* α-Al2O3, Ag_i defect, charge 0, spin 1/2, about C3 symmetry, nucleus: O with 3 Al at 1.80 to 1.90 Å and 1 Ag at 2.22 Å, 2.46 Å from the atom with the most spin, mean of 3 alike: PBEsol on HSE06 geometries (remark: this charge is never the stable one) ¹⁷O hyperfine coupling (A_xx + A_yy + A_zz)/3 -141 MHz, uniaxial hyperfine constant b of the oxygen-17 nucleus (A∥ = a + 2b) -14.5 MHz, oxygen-17 quadrupole coupling constant (QCC) 1.90 MHz, N↑ − N↓ in the atom's Voronoi cell 0.103 electrons
* GeSe2 glass, one Ne atom, at one cell's bottleneck, in a ring of 11 Ge and 11 Se atoms, centred 2.49 Å from the nearest atom of the undisturbed glass, closest contact Ne to Se 2.75 Å, at the transition state: r²SCAN+rVV10 (remark: a learned potential made the glass; the top is approximate, as no saddle converged) net charge on the Ne atom by Bader partitioning -0.05 e, displacement of the most displaced atom of the amorphous host 0.45 Å, glass strain energy 0.13 eV
* gas-phase reaction HfCp2Cl2 + Si(OSiH3)3 → HfCp2Cl + SiCl(OSiH3)3, second reactant: a molecular model of an E′ centre, which is a threefold Si with an unpaired electron; surface modeled: silica: PBE0-D3(BJ)//ωB97X-D3(BJ) (remark: not checked against measurements; strong spin-orbit coupling is left out) enthalpy of reaction at 298 K -45.0 kJ/mol
* the reaction N2* → 2 N* on Al-terminated Ni2Al3(10-11): optB88-vdW//rev-vdW-DF2 (remark: not checked against measurements) reaction energy with each species adsorbed separately -3.03 eV
* gas-phase dissociative ionization e⁻ + YPhCl2 → YCl2 + Ph⁺ + 2 e⁻: PBE0-D3(BJ)//ωB97X-D3(BJ) (remark: not checked against measurements) thermodynamic threshold (T = 0 K) 11.57 eV
* reactant-side complex (gas-phase ligand exchange, RuCl2(CO)3 + Al(CH3)3 → Ru(CH3)Cl(CO)3 + Al(CH3)2Cl), singlet: PBE0-D3(BJ)//ωB97X-D3(BJ) (remark: not checked against measurements) enthalpy minus the summed enthalpies of the isolated reactants, all at 298 K -51.2 kJ/mol
* tetragonal Al3Ru2 (space group No. 139), unsupported Ø 0.92 nm nanowire with [100] axial orientation, made, 15 atoms per repeat, as Al9Ru6: DFT (r2SCAN) (remark: not checked against measurements) excess energy with respect to bulk at 0 K 0.958 eV per atom, excess energy normalized by the nominal surface area at 0 K 2.60 J/m²
* wurtzite GaN (space group P63mc), Be on Ga's site next to interstitial Li, charge 0: DFT (r2SCAN) (remark: such values missed their lab check, which had only other elements) gallium 2p initial-state chemical shift in binding energy, referenced to the perfect lattice and averaged over the 2 atoms in the lower-valued of 2 distinct sets lying 2.7 Å from the centre of the defect 0.10 eV, Ga 2p BE(defective) − BE(pristine), initial state only, 2-atom mean for the higher-valued of 2 kinds of site at 2.7 Å from the defect centre 0.26 eV, initial-state ΔBE(Ga 2p) vs. defect-free crystal (single atom at r = 3.6 Å from defect center) 0.17 eV, initial-state ΔBE(Ga 2p) vs. defect-free crystal (single atom at r = 3.9 Å from defect center) -0.11 eV, initial-state ΔBE(Ga 2p) vs. defect-free crystal (single atom at r = 4.0 Å from defect center) -0.12 eV
* NH2/H-terminated Si(100)-(2×1) (one of each per dimer, all NH2 on the same side of the dimer row), band of the Si-N stretch of NH2 bonded to Si (2 modes per cell) at the reacting site before the step N-H* + Hf(NEtMe)4 → N-Hf(NEtMe)3* + HNEtMe, 1.2 nm² cell: DFT-PBEsol intensity-weighted average harmonic wavenumber 794 cm-1
* amorphous Ga-Zn oxide (Ga:Zn = 1:5), Zn atom (bonded to 4 O; 3.78 Å from the defect) at an O vacancy (charge +2; the missing O was bonded to 1 Ga and 3 Zn; nearest metals Zn at 1.8 Å, Zn at 2.1 Å, Zn at 2.3 Å, Ga at 2.5 Å and Zn at 3.2 Å): HSE06 on r²SCAN geometries (remark: such values missed their lab check; a learned potential made the glass) C_Q (e²qQ/h) of ⁶⁷Zn 10.4 MHz
* orthorhombic Si2N2O (space group No. 36), sinoite structure, axes c < b < a, in shear on (001) along [010], other stresses relaxed: DFT (r2SCAN) (remark: not checked against measurements) engineering shear strain γ_m corresponding to the stress maximum 22.8 %
* monoclinic Ga2O3, S_O defect, on the O site with 3 Ga neighbours at a mean 1.91 Å, net spin 0 μB at charge +4 and 1 μB at charge +3, in a metastable form at charge +4: DFT (r2SCAN) (remark: it has rearranged away from the named sites; the same atoms are lower as another defect; one charge is never the lowest (negative U)) mass-weighted displacement ΔQ between charge states +4 and +3 5.88 amu^½ Å, maximum ionic displacement between the +4 and +3 charge states 0.58 Å
* hydroxylated monoclinic (-111) HfO2 with surface densities of 2.3 × 10¹⁴ cm⁻² terminal OH, 2.3 × 10¹⁴ cm⁻² bridging OH and 2.3 × 10¹⁴ cm⁻² H2O, reacted Zr(NMe2)4 (turned into C8H26N4Zr (with H2 from the slab, on O)), coverage 0.76 per nm²: r²SCAN on r²SCAN+rVV10 geometries (remark: other products may be lower) change in the vacuum energy level from the adsorbate-free to the adsorbate-covered surface -1.35 eV
* splitting of Si(OH)3–CH3 (a cluster mimicking low-k organosilica) at the Si–C bond by F⁻ in water, 2 further explicit waters, etchant at 1 mol/L, associative path: B3LYP-D4/C-PCM (remark: this method missed its lab check) ΔG at 25 °C from the lower to the upper of the two points defining the ωB97M-V barrier 172.7 kJ/mol
* reactant-side complex (gas-phase ligand exchange, Ta(CH3)2I3 + Al(CH3)3 → Ta(CH3)3I2 + Al(CH3)2I), singlet: ωB97X-D3(BJ) relative entropy at 298 K and 1 bar (vs. separated reactants) -164.9 J/(mol K), overall charge on the first reactant's atoms by Hirshfeld (stockholder) partitioning 0.25 e
* Mo3Si (space group Pm-3n), Cr3Si-type structure, in shear on (001) along [010], other stresses relaxed: DFT (r2SCAN) volume strain ε_V under 21% applied shear strain 1.8 %, volume strain ε_V under 24.5% applied shear strain 2.4 %, volume strain ε_V under 28% applied shear strain 3.2 %
* Al3O3N glass, one Ne atom, at one cell's lowest site, centred 2.2 Å from the nearest atom of the undisturbed glass, closest contact Ne to O 2.36 Å, at rest: r²SCAN+rVV10 (remark: a learned potential made the glass) net charge on the Ne atom by Bader partitioning -0.06 e, displacement of the most displaced atom of the amorphous host 0.22 Å, glass strain energy 0.14 eV
* N2 on Ru(0001) with 4.9 preadsorbed C2H5 per nm², 1.02 nm² cell: rev-vdW-DF2 (remark: this method missed its lab check on clean surfaces; the layer has a lower arrangement that the search missed; the search may have missed a lower arrangement of the layer) energy of adsorption (negative = exothermic) -0.78 eV, adsorption energy penalty vs. the clean surface (positive = weaker binding) -0.04 eV
* the aqueous oxidation of the Si-Si bond of Si(OH)3-SiH2CH3 (a cluster model of carbon-doped silicon) by HO2⁻, 3 further explicit waters, etchant at 1 mol/L, multistep oxidation: ωB97M-V/SMD//B3LYP-D4 (remark: this method missed its lab check) electronic energy of the reactant complex relative to the isolated reactants -76.8 kJ/mol, electronic energy ΔE of the first TS (formation of the silicon-oxygen bond) with the isolated reactants as zero -47.6 kJ/mol, electronic energy of the intermediate adduct with respect to the isolated reactants -67.3 kJ/mol, TS2 electronic energy relative to the reactant asymptote, concerted Si-O formation, Si-Si and O-O cleavage with H transfer -37.2 kJ/mol, electronic energy of the product complex relative to the isolated reactants -640.6 kJ/mol
* ordered Hf0.5Zr0.5O2 (space group No. 7), Mg_Hf–Sr_Hf complex, polar orthorhombic phase, Hf and Zr in alternate (001) planes, charge -1, spin 1/2, about C1 symmetry, nucleus: O with 1 O at 1.33 Å, 1 Mg at 2.04 Å, 1 Sr at 2.42 Å and 1 Zr at 2.50 Å, 1.33 Å from the atom with the most spin: DD-PBE0 on HSE06 geometries (remark: this charge is never the stable one; the sign means little, as η is near 1) oxygen-17 quadrupole coupling constant (QCC) -14.6 MHz
* rutile TiO2, Cr_Ti defect, charge -1, spin 3/2, about D2h symmetry, nucleus: Ti with 6 O at 1.89 to 2.00 Å, 2.91 Å from the atom with the most spin, mean of 2 alike: hybrid DFT (HSE06) (remark: not checked against measurements) e²qQ/h of ⁴⁷Ti -18.4 MHz, η 0.88
* protonolysis reaction W(OH)2F4(g) + H2O(g) → W(OH)3F3(g) + HF(g): ωB97X-D3(BJ) change in entropy from reactants to products at 298 K and 1 bar -25.0 J/(mol K), reaction zero-point energy change ΔE_ZPE -0.2 kJ/mol
* ZnTe (space group F-43m), in shear on (111) along [1-10], other stresses relaxed: DFT (r2SCAN) volume strain ε_V under 42% applied shear strain -5.0 %, volume strain ε_V under 45.5% applied shear strain -5.7 %
* the reaction Al(acac)I2* → AlI2* + acac* on Al-terminated NiAl(100), acac: acetylacetonate: harmonic transition-state theory on r²SCAN+rVV10//rev-vdW-DF2 (remark: the same calculation in rev-vdW-DF2 missed its lab check on barriers; a lower path, on which other bonds change too, may exist; only an estimate, as no saddle converged) log₁₀ of the forward rate constant k_f (s⁻¹) at 200 °C 0.8, log₁₀ of the forward rate constant k_f (s⁻¹) at 300 °C 3.0, log₁₀ of the forward rate constant k_f (s⁻¹) at 400 °C 4.5, reactive sticking coefficient at 300 °C (log10) 0.0
* splitting of a free BCl2(NiPr2) molecule into neutral BCl(NiPr2) and Cl fragments: PBE0-D3(BJ)//ωB97X-D3(BJ) (remark: not checked against measurements) bond cleavage energy at 0 K 4.96 eV
* cubic Co (space group No. 225), {100}-microfaceted close-packed step (A step) on the (111) surface, unreconstructed, one layer high, from the vicinal (223) surface with terraces 9.9 Å wide: r²SCAN+rVV10 on rescaled PBEsol geometries (remark: such dipoles came out smaller than the few measured ones) step dipole per period along the edge (positive values lower the work function) 0.212 D
* TiN (space group No. 225), ordered alloy with vanadium at a site fraction x = 1/8 on the titanium sublattice, neutral Ti7VN8 cell of symmetry Fm-3m: DFT (r2SCAN) mean lattice parameter ⟨a⟩ (host-cell basis) 4.225 Å, atomic magnetic moment of vanadium 1.55 μB
* 4H-SiC, Mg_Si–P_Si complex, 4H polytype, charge +1, C1 symmetry, atom: the defect's P, with 4 C as neighbours: DFT (r2SCAN) Einstein frequency along the stiffest axis (all other atoms fixed) 561 cm-1, Einstein-oscillator wavenumber ν̃_E for one atom vibrating along its second-stiffest axis in an otherwise rigid lattice 509 cm-1, lowest vibrational wavenumber from the single-atom partial Hessian (all other atoms frozen) 503 cm-1
* monoclinic ZrO2, Cl_O–N_O complex, charge +1, spin 1/2, on the O site with 3 Zr at a mean 2.09 Å and the O site with 3 Zr at a mean 2.09 Å, about C1 symmetry, nucleus: Zr with 5 O at 2.05 to 2.19 Å, 1 N at 2.23 Å and 1 Cl at 2.45 Å, 2.23 Å from the atom with the most spin: hybrid DFT (HSE06) (remark: this charge is never the stable one; the isotropic part is numerically unsure by about 3 MHz; the isotropic part lacks core polarization) ⁹¹Zr hyperfine interaction tensor eigenvalue closest to zero 9.43 MHz, ⁹¹Zr principal hyperfine coupling constant of intermediate magnitude 9.72 MHz, largest-magnitude principal value of the ⁹¹Zr hyperfine tensor 11.2 MHz
* gas-phase oxidative addition of HF to Rh(Me-amd)(CO) to give RhH(Me-amd)F(CO), Me-amd: N,N'-dimethylacetamidinate: ωB97X-D3(BJ) change in entropy from reactants to products at 298 K and 1 bar -140.7 J/(mol K), reaction zero-point energy change ΔE_ZPE 3.4 kJ/mol
* normal spinel Al2MgO4, Pt_Al defect: DD-RSH-CAM (remark: this charge state isn't settled) nearest-neighbor Pt-O distance (charge state 0) 2.01 Å, Pt displacement from the ideal lattice site, charge state 0 0.00 Å, nearest-neighbor Pt-O distance (charge state -1) 2.02 Å, Pt displacement from the ideal lattice site, charge state -1 0.00 Å, nearest-neighbor Pt-O distance (charge state -2) 2.18 Å, Pt displacement from the ideal lattice site, charge state -2 0.01 Å
* Al(C2H5)2Cp adsorbed on Al/Ru-terminated RuAl(110): r²SCAN+rVV10//rev-vdW-DF2 (remark: the same calculation in rev-vdW-DF2 missed its lab check on binding energies; an adsorbate's ring lies on the surface, and has nearly left its metal; the slab's lower magnetic state isn't used) Gibbs adsorption energy within the harmonic approximation at 200 °C and 10 Pa -2.02 eV, Gibbs adsorption energy within the harmonic approximation at 300 °C and 10 Pa -1.67 eV, Gibbs adsorption energy within the harmonic approximation at 400 °C and 10 Pa -1.33 eV